crystal	case	functional	remark	result
otherwise H-covered Si(001)-2×1	band of the scissor of SiH2 bonded to two Si (one mode per cell) at the reacting site before the step Cl* + H* → HCl(g) (with both atoms from the first of two neighbouring top atoms that aren't dimerised (SiH-Cl and SiH-H); each site atom also has an outer H), 2.4 nm² cell	r2SCAN+rVV10	not checked against measurements; this method's intensities are noisy on Si and Ge, and weak ones by twofold or more	out-of-plane IR intensity per cell 17 km/mol
hydroxylated m-HfO2(-111) (2.3 terminal OH and 2.3 μ-OH per nm²)	band of the bend of OH bonded to two Hf (mixed with the Hf-O stretch of OH bonded to two Hf; the 4th highest in wavenumber of 5 such; one mode per cell) at the reacting site after the step O-HfCl3* + H2O → O-HfCl2(OH)* + HCl (earlier: HfCl4 binds at O-H and loses Cl as HCl), cell covering 1.3 square nanometres	DFT-PBEsol	not checked against measurements; the product may have lower forms; rough, from few k-points	infrared band strength per cell, summed over the two in-plane axes 16 km/mol
amorphous SiO2 with a surface OH density of 4.1 nm⁻²	band of the Si-O stretch of OH bonded to Si (mixed with the bend of OH bonded to Si; the higher in wavenumber of 2 such; one mode per cell) at the reacting site before the step O-SiHCl2* + H2O → O-SiHCl(OH)* + HCl (earlier: SiHCl3 binds at O-H and loses Cl as HCl), cell covering 1.5 square nanometres	DFT-PBEsol	not checked against measurements; one small patch, and a learned potential made the glass	out-of-plane IR intensity per cell 98 km/mol
Ge(110) covered with hydrogen except at the reacting site	band of the Ge-H stretch of GeH bonded to three Ge (2 modes per cell) at the reacting site after the step SiH4(g) → SiH3* + H* (at two bonded surface atoms (bare Ge and bare Ge)), cell covering 1.4 square nanometres	rev-vdW-DF2	not checked against measurements; the product may have lower forms	out-of-plane IR intensity per cell 24 km/mol
β-Si3N4(0001) with surface densities of 6.0 nm⁻² for NH2 and 6.0 nm⁻² for NH	band of the free N-H stretch of hydrogen-bonded NH2 bonded to Hf and Si (one mode per cell) at the reacting site after the step N-HfCl3* + NH3 → N-HfCl2(NH2)* + HCl (earlier: HfCl4 binds at N-H and loses Cl as HCl), cell covering 1.5 square nanometres	DFT-PBEsol	not checked against measurements; the product may have lower forms	out-of-plane IR intensity per cell 15 km/mol
clean Mo(110)	band of the up-and-down vibration of H bonded to three Mo (mixed with the in-plane vibration of H bonded to three Mo; one mode per cell) at the reacting site before the step Cl* + H* → HCl (earlier: HCl dissociates at a bond to H), cell covering 1.1 square nanometres	rev-vdW-DF2	not checked against measurements	out-of-plane IR intensity per cell 0.2 km/mol
hydrogen-terminated Si0.5Ge0.5(100) (2×1 reconstruction, one hydrogen atom at each end of every dimer)	band of the symmetric N-C stretch of CH3 bonded to N (mixed with the rock of CH3 bonded to N; 3 modes per cell) at the reacting site after the step Si-H* + Hf(NMe2)4 → Si-Hf(NMe2)3* + HNMe2, cell covering 1.2 square nanometres	rev-vdW-DF2	not checked against measurements; one random arrangement of the alloy; the product may have lower forms	out-of-plane IR intensity per cell 13 km/mol
NH2/H-terminated AlN(10-10) (one NH2 on each surface Al, one H on each surface N)	band of the antisymmetric N-H stretch of NH2 bonded to Al (one mode per cell) at the reacting site after the step N-H* + Hf(NEtMe)4 → N-Hf(NEtMe)3* + HNEtMe, cell covering 0.9 square nanometres	DFT-PBEsol	not checked against measurements; the product may have lower forms	out-of-plane IR intensity per cell 0.0 km/mol
bare (0001) surface of α-Al2O3	band of the antisymmetric Si-C stretch of CH3 bonded to Si (mixed with the rock of CH3 bonded to Si; one mode per cell) at the reacting site after the step SiMe3(NMe2) → SiMe3* + NMe2*, cell covering 1.4 square nanometres	r2SCAN+rVV10	not checked against measurements; the product may have lower forms	out-of-plane IR intensity per cell 7.6 km/mol
hydroxylated β-Ga2O3(010) surface with 5.8 terminal and 5.8 bridging OH groups per nm²	band of the Ga-O stretch of OH bonded to Ga (mixed with the antisymmetric Ga-O stretch of OH bonded to two Ga; the 2nd highest in wavenumber of 3 such; 2 modes per cell), cell covering 1.4 square nanometres	rev-vdW-DF2	not checked against measurements; less sure, as it couples to atoms that were held	out-of-plane IR intensity per cell 40 km/mol
OH/H-terminated GaN(10-10) (one OH on each surface Ga, one H on each surface N)	band of the torsion of OH bonded to Ga (mixed with the skeletal bend at NH bonded to three Ga; 6 modes per cell), cell covering 1.0 square nanometres	DFT-PBEsol	not checked against measurements; less sure, as it couples to atoms that were held	out-of-plane IR intensity per cell 56 km/mol
clean Ru(0001)	band of the up-and-down vibration of H bonded to three Ru (one mode per cell) at the reacting site before the step Br* + H* → HBr (earlier: HBr dissociates at a bond to H), cell covering 1.0 square nanometres	rev-vdW-DF2	not checked against measurements	out-of-plane IR intensity per cell 0.3 km/mol